Simulation summary

| crystal | system | method | length of the new Ge-F bond in the product [Å] | length of the new Ge-H bond in the product [Å] |
|---|---|---|---|---|
| H-covered Ge(111) with one adatom bound to each topmost Ge | etch step (*Ge)3GeF + HF(g) + NH3(g) → (*Ge)2GeF2 + *GeH + NH3(g) (HF breaking the Ge-Ge back bond, with NH3 as the proton's relay), 1.25 nm² surface cell | r2SCAN+rVV10 | 1.76 | 1.54 |